Simulation summary

## Ba3Ce2PaP6 (C2/m, monoclinic)
r²SCAN+rVV10 results
number of electrons in occupied 5f states per Pa atom: 1.5
mean energy of the filled protactinium 5f states measured from the Fermi level: -1.15 eV
number of electrons in occupied 3p states per P atom: 4.1
mean energy of the filled phosphorus 3p states measured from the Fermi level: -1.70 eV

## C15H13Cl3N3NdO (P-1, triclinic)
r²SCAN+rVV10 results
number of electrons in occupied 2p states per N atom: 3.6
occupied N 2p band center relative to the valence band maximum: -4.02 eV
number of electrons in occupied 1s states per H atom: 0.6
occupied H 1s band center relative to the valence band maximum: -5.85 eV
number of electrons in occupied 5d states per Nd atom: 1.3
occupied Nd 5d band center relative to the valence band maximum: -2.17 eV

## TiIrZnAl (F-43m, cubic)
r²SCAN results
number of electrons in occupied 3p states per Al atom: 2.8
occupied Al 3p band center relative to the valence band maximum: -3.89 eV

## Sr8Ga2Sn (C2/m, monoclinic)
r²SCAN results
number of electrons in occupied 4s states per Ga atom: 1.7
mean energy of the filled gallium 4s states measured from the Fermi level: -5.68 eV
number of electrons in occupied 4p states per Ga atom: 3.7
mean energy of the filled gallium 4p states measured from the Fermi level: -1.00 eV
number of electrons in occupied 5s states per Sn atom: 1.7
mean energy of the filled tin 5s states measured from the Fermi level: -7.03 eV

## CoPuF6 (R-3, rhombohedral)
r²SCAN+U results
number of electrons in occupied 3d states per Co atom: 7.1
occupied Co 3d band center relative to the valence band maximum: -2.09 eV
number of electrons in occupied 6d states per Pu atom: 1.1
occupied Pu 6d band center relative to the valence band maximum: -4.52 eV
number of electrons in occupied 5f states per Pu atom: 4.6
occupied Pu 5f band center relative to the valence band maximum: -1.83 eV

## Rb4MnF6 (R-3c, rhombohedral)
r²SCAN+U results
number of electrons in occupied 4p states per Rb atom: 6.0
occupied Rb 4p band center relative to the valence band maximum: -9.91 eV
number of electrons in occupied 3d states per Mn atom: 5.2
occupied Mn 3d band center relative to the valence band maximum: -1.77 eV
number of electrons in occupied 2p states per F atom: 5.8
occupied F 2p band center relative to the valence band maximum: -3.43 eV

## Mo4Fe25 (I-43m, cubic)
r²SCAN results
number of electrons in occupied 4d states per Mo atom: 5.4
mean energy of the filled molybdenum 4d states measured from the Fermi level: -2.83 eV
number of electrons in occupied 3d states per Fe atom: 6.7
mean energy of the filled iron 3d states measured from the Fermi level: -2.64 eV

## SrAgScTe3 (Pnma, orthorhombic)
r²SCAN+rVV10 results
number of electrons in occupied 5p states per Te atom: 4.9
occupied Te 5p band center relative to the valence band maximum: -2.55 eV

## YMg5Au2 (Immm, orthorhombic)
r²SCAN results
number of electrons in occupied 4d states per Y atom: 2.3
mean energy of the filled yttrium 4d states measured from the Fermi level: -1.85 eV
number of electrons in occupied 5d states per Au atom: 9.8
mean energy of the filled gold 5d states measured from the Fermi level: -5.22 eV

## CsBiGeS4 (P2_1/c, monoclinic)
r²SCAN+rVV10 results
number of electrons in occupied 5p states per Cs atom: 6.0
occupied Cs 5p band center relative to the valence band maximum: -7.44 eV
number of electrons in occupied 6s states per Bi atom: 2.0
occupied Bi 6s band center relative to the valence band maximum: -9.52 eV
number of electrons in occupied 6p states per Bi atom: 2.1
number of electrons in occupied 4s states per Ge atom: 1.2

## La2MgIr3Ge4 (P-4m2, tetragonal)
r²SCAN results
number of electrons in occupied 4s states per Ge atom: 1.4
mean energy of the filled germanium 4s states measured from the Fermi level: -9.09 eV
number of electrons in occupied 4p states per Ge atom: 2.9
mean energy of the filled germanium 4p states measured from the Fermi level: -3.39 eV

## NaTl3Pa2S6 (C2/m, monoclinic)
r²SCAN+rVV10 results
number of electrons in occupied 3p states per S atom: 4.5
mean energy of the filled sulfur 3p states measured from the Fermi level: -3.72 eV

## Ca2AgAu (Amm2)
r²SCAN results
number of electrons in occupied 4d states per Ag atom: 9.9
mean energy of the filled silver 4d states measured from the Fermi level: -5.24 eV
number of electrons in occupied 5d states per Au atom: 9.9
mean energy of the filled gold 5d states measured from the Fermi level: -4.73 eV

## Y6PtIn2 (P-62m, hexagonal)
r²SCAN results
number of electrons in occupied 5p states per In atom: 2.6
mean energy of the filled indium 5p states measured from the Fermi level: -1.52 eV

## YRh4Al3 (R-3m, rhombohedral)
r²SCAN results
number of electrons in occupied 4d states per Y atom: 2.1
mean energy of the filled yttrium 4d states measured from the Fermi level: -3.28 eV
number of electrons in occupied 4d states per Rh atom: 8.5
mean energy of the filled rhodium 4d states measured from the Fermi level: -3.01 eV
number of electrons in occupied 3p states per Al atom: 2.0
mean energy of the filled aluminum 3p states measured from the Fermi level: -4.02 eV

## Ca2YbCu2O4Br2 (I4/mmm, tetragonal)
r²SCAN+U+rVV10 results
number of electrons in occupied 2p states per O atom: 5.1
mean energy of the filled oxygen 2p states measured from the Fermi level: -4.36 eV
number of electrons in occupied 4p states per Br atom: 5.7
mean energy of the filled bromine 4p states measured from the Fermi level: -3.97 eV

## WAlB (Cmcm, orthorhombic)
r²SCAN results
number of electrons in occupied 5d states per W atom: 5.1
mean energy of the filled tungsten 5d states measured from the Fermi level: -3.83 eV
number of electrons in occupied 3p states per Al atom: 2.1
mean energy of the filled aluminum 3p states measured from the Fermi level: -5.00 eV
number of electrons in occupied 2p states per B atom: 2.5
mean energy of the filled boron 2p states measured from the Fermi level: -6.35 eV

## Sc2IrAl3 (P6_3/mmc, hexagonal)
r²SCAN results
number of electrons in occupied 3d states per Sc atom: 1.8
mean energy of the filled scandium 3d states measured from the Fermi level: -1.91 eV
number of electrons in occupied 5d states per Ir atom: 8.1
mean energy of the filled iridium 5d states measured from the Fermi level: -3.19 eV
number of electrons in occupied 3p states per Al atom: 2.5
mean energy of the filled aluminum 3p states measured from the Fermi level: -3.42 eV

## C18H20Cl6N2O2Pt (P-1, triclinic)
r²SCAN+rVV10 results
number of electrons in occupied 2p states per N atom: 3.5
occupied N 2p band center relative to the valence band maximum: -6.40 eV
number of electrons in occupied 1s states per H atom: 0.6
occupied H 1s band center relative to the valence band maximum: -5.81 eV
number of electrons in occupied 5d states per Pt atom: 8.0
occupied Pt 5d band center relative to the valence band maximum: -3.12 eV

## Rb2KHgF5 (Immm, orthorhombic)
r²SCAN results
number of electrons in occupied 2p states per F atom: 5.8
occupied F 2p band center relative to the valence band maximum: -2.28 eV

## BaAuSn2 (C2/c)
r²SCAN results
number of electrons in occupied 5p states per Sn atom: 3.1
mean energy of the filled tin 5p states measured from the Fermi level: -2.51 eV

## Fe4CoGe2 (R-3m, rhombohedral)
r²SCAN results
number of electrons in occupied 3d states per Fe atom: 6.8
mean energy of the filled iron 3d states measured from the Fermi level: -2.66 eV
number of electrons in occupied 3d states per Co atom: 8.0
mean energy of the filled cobalt 3d states measured from the Fermi level: -2.10 eV
number of electrons in occupied 4s states per Ge atom: 1.5
mean energy of the filled germanium 4s states measured from the Fermi level: -9.81 eV

## cubic antiperovskite Ca3PN
r²SCAN results
number of electrons in occupied 3p states per P atom: 4.9
occupied P 3p band center relative to the valence band maximum: -1.72 eV
number of electrons in occupied 2p states per N atom: 5.0
occupied N 2p band center relative to the valence band maximum: -1.58 eV

## RbZnIBr2 (P21/m)
r²SCAN+rVV10 results
number of electrons in occupied 4p states per Br atom: 5.7
occupied Br 4p band center relative to the valence band maximum: -1.30 eV

## Sc4IrTe (Pnma)
r²SCAN results
number of electrons in occupied 5p states per Te atom: 4.6
mean energy of the filled tellurium 5p states measured from the Fermi level: -4.48 eV

## Fe2PaWO8 (I-4m2)
r²SCAN+U results
number of electrons in occupied 5d states per W atom: 2.9
occupied W 5d band center relative to the valence band maximum: -5.84 eV
number of electrons in occupied 2p states per O atom: 4.9
occupied O 2p band center relative to the valence band maximum: -3.93 eV

## CaAu8Ga4 (I4/mmm, tetragonal)
r²SCAN results
number of electrons in occupied 5d states per Au atom: 9.7
mean energy of the filled gold 5d states measured from the Fermi level: -4.89 eV
number of electrons in occupied 4s states per Ga atom: 1.2
mean energy of the filled gallium 4s states measured from the Fermi level: -7.38 eV
number of electrons in occupied 4p states per Ga atom: 2.6
mean energy of the filled gallium 4p states measured from the Fermi level: -4.38 eV

## ScZrTi2As2 (I4mm, tetragonal)
r²SCAN results
number of electrons in occupied 3d states per Sc atom: 2.0
mean energy of the filled scandium 3d states measured from the Fermi level: -1.94 eV
number of electrons in occupied 4d states per Zr atom: 3.3
mean energy of the filled zirconium 4d states measured from the Fermi level: -2.14 eV
number of electrons in occupied 3d states per Ti atom: 3.0
mean energy of the filled titanium 3d states measured from the Fermi level: -1.63 eV

## TiIrZnGa (F-43m)
r²SCAN results
number of electrons in occupied 4s states per Ga atom: 1.2
occupied Ga 4s band center relative to the valence band maximum: -7.92 eV
number of electrons in occupied 4p states per Ga atom: 2.9
occupied Ga 4p band center relative to the valence band maximum: -4.00 eV

## LaBiCu2O2S2 (P4mm, tetragonal)
r²SCAN results
number of electrons in occupied 5d states per La atom: 1.3
occupied La 5d band center relative to the valence band maximum: -4.13 eV
number of electrons in occupied 4f states per La atom: 0.2
occupied La 4f band center relative to the valence band maximum: -3.06 eV
number of electrons in occupied 6s states per Bi atom: 1.8
occupied Bi 6s band center relative to the valence band maximum: -9.93 eV

## C8H8F4I2N2 (P2_1/c, monoclinic)
r²SCAN+rVV10 results
number of electrons in occupied 2p states per C atom: 2.6
occupied C 2p band center relative to the valence band maximum: -4.75 eV
number of electrons in occupied 1s states per H atom: 0.7
occupied H 1s band center relative to the valence band maximum: -4.57 eV
number of electrons in occupied 2p states per N atom: 3.6
occupied N 2p band center relative to the valence band maximum: -2.51 eV

## Y6Zn5Ge (Cmmm, orthorhombic)
r²SCAN results
number of electrons in occupied 4p states per Ge atom: 3.3
mean energy of the filled germanium 4p states measured from the Fermi level: -2.31 eV